Computed values

DFT-HSE06 predicts that Sn2Te3 (space group Pnma) has a formation energy per atom of -0.17 eV/atom.

DFT-r2SCAN gives N5Zr6 (space group C2/m) a formation energy per atom of -1.77 eV/atom.